First-principles data

- α-cristobalite SiO₂(101) slab bearing 4.9 single silanols (≡Si-OH) per square nanometer of surface, band of the torsion of OH bonded to Si (mixed with the bend of MoH bonded to two N and O; the 2nd highest in wavenumber of 3 such; one mode per cell) at the reacting site after the step O-Mo(NMe2)3* → O-MoH(NMe2)2* + MeN=CH2 (earlier: Mo(NMe2)4 binds at O-H and loses NMe2 as HNMe2), 1.6 nm² cell: rev-vdW-DF2 (remark: not checked against measurements; the product may have lower forms) surface-normal component of the infrared intensity per cell 0.7 km/mol